Computed values

- Al3InN4 (space group Pm-3m), C atom occupying a N lattice site (next to 6 Al), 12.5% C: HSEsol (remark: doubtful) computed max. energy gap near E_F 3.133 eV, M_tot per cell 0.393 μB, highest spin moment of any atom 0.128 μB
- CdF4Mg (space group Cmmm), neutral Mg monovacancy, under +1.5% of biaxial strain in the (010) plane ({110} on the underlying tetragonal axes), 24-atom cell: PBE+D3 computed max. energy gap near E_F 4.597 eV, computed E_LUMO − E_HOMO 0.000 eV